Q: What does revTPSS give for AgIn2Sn in Cmmm (remark: doubtful)?
A: The Fermi velocity averaged over the Fermi surface is 9.564 10⁵ m/s.

Q: What does DFT-PBE give for SnPd3 in Pm-3m (on the lattice of CoPd3)?
A: The Fermi velocity averaged over the Fermi surface is 2.941 10⁵ m/s.